Simulation summary

wurtzite AlN with 2.08% of the anions replaced by P, zero stress, Al$_{48}$PN$_{47}$ supercell, homogeneous polarization switching via the layered hexagonal phase by r2SCAN (remark: the same calculation in r2SCAN+rVV10 missed its lab check; real films switch at far lower fields) -> intrinsic coercive field from the path's steepest slope (forward) 33.1 MV/cm, intrinsic coercive field from the path's steepest slope (backward) 32.9 MV/cm